DFT results

* Mo3Co2Cu3 (space group No. 189): MACE-MPA-0 (machine-learned potential) lowest optical phonon at the zone centre (negative if imaginary) 77.76 cm⁻¹
* W2Co3Cu (space group No. 166): PET-OMat-S (machine-learned potential) lowest optical phonon at the zone centre (negative if imaginary) -34.13 cm⁻¹
* Co6Ge5Al (space group No. 65): MACE-MPA-0 (machine-learned potential) lowest optical phonon at the zone centre (negative if imaginary) 90.81 cm⁻¹
* Ti2CoAg (space group No. 139): PET-OMat-S (machine-learned potential) lowest optical phonon at the zone centre (negative if imaginary) 105.6 cm⁻¹
* Mn5Co6Ga (space group No. 65): MACE-MPA-0 (machine-learned potential) lowest optical phonon at the zone centre (negative if imaginary) 119.3 cm⁻¹
* RbPbAs (space group No. 186): DFT (PBEsol) lowest optical phonon at the zone centre (negative if imaginary) 25.81 cm⁻¹
* Ba2CoZnSe6 (space group No. 225): MACE-MPA-0 (machine-learned potential) lowest optical phonon at the zone centre (negative if imaginary) -57.76 cm⁻¹
* Ba2TaO4 (space group No. 139): MACE-MPA-0 (machine-learned potential) lowest optical phonon at the zone centre (negative if imaginary) 71.67 cm⁻¹
* Ru8Sn (space group I4/mmm): PET-OMat-S (machine-learned potential) lowest optical phonon at the zone centre (negative if imaginary) 111.6 cm⁻¹
* YGaB2O6 (space group R-3): MACE-MPA-0+D3(BJ) (machine-learned potential) lowest optical phonon at the zone centre (negative if imaginary) 130.9 cm⁻¹
* C3H12GaN (space group No. 160): vdW-DF3-opt1 lowest optical phonon at the zone centre (negative if imaginary) -65.52 cm⁻¹
* Ag7Sn2 (space group P-3m1): PET-OMat-S (machine-learned potential) lowest optical phonon at the zone centre (negative if imaginary) 29.46 cm⁻¹
* Mn4Co3Ni (space group No. 123): DFT (PBEsol) lowest optical phonon at the zone centre (negative if imaginary) 111.9 cm⁻¹
* Hf2Ru2SiGe3 (space group No. 38): PET-OMat-S (machine-learned potential) lowest optical phonon at the zone centre (negative if imaginary) 58.93 cm⁻¹
* Cu6S5Se (space group No. 21): PET-OMat-S (machine-learned potential) lowest optical phonon at the zone centre (negative if imaginary) 72.64 cm⁻¹
* Rb4ZrTiP4 (space group No. 23): PET-OMat-S (machine-learned potential) lowest optical phonon at the zone centre (negative if imaginary) 48.28 cm⁻¹
* ZrIr3Ge2Si2 (space group No. 6): MACE-MPA-0 (machine-learned potential) lowest optical phonon at the zone centre (negative if imaginary) 56.02 cm⁻¹
* Cs2LiCrH6 (space group P-3m1): WC lowest optical phonon at the zone centre (negative if imaginary) 43.08 cm⁻¹
* C6H8Tl2O4 (space group No. 2): rVV10 lowest optical phonon at the zone centre (negative if imaginary) 39.94 cm⁻¹
* C16H12N8Se2 (space group No. 2): rVV10 lowest optical phonon at the zone centre (negative if imaginary) 49.13 cm⁻¹
* C26H28N4O2 (space group No. 14), at 1 gigapascals: r2SCAN+D3(BJ) lowest optical phonon at the zone centre (negative if imaginary) 21.01 cm⁻¹
* Al3N2P (space group Cmc21): DFT (PBEsol) lowest optical phonon at the zone centre (negative if imaginary) 165.9 cm⁻¹
* MoMg6 (space group Fm-3m): EAM (force field) lowest optical phonon at the zone centre (negative if imaginary) 45.70 cm⁻¹
* Y5Cu4Ga (space group No. 123): PET-MAD-S 1.6 (machine-learned potential) lowest optical phonon at the zone centre (negative if imaginary) 39.90 cm⁻¹